DFT results

| formula | space group | functional | result |
|---|---|---|---|
| CSi3 | C2/m | DFT-PBEsol | density of states N(E) averaged over approximately EF ± 0.4 eV 0.138 states/eV per atom |
| ZrVH4 | R-3m | DFT-PBE | average volume per atom 7.9 Å^3/atom |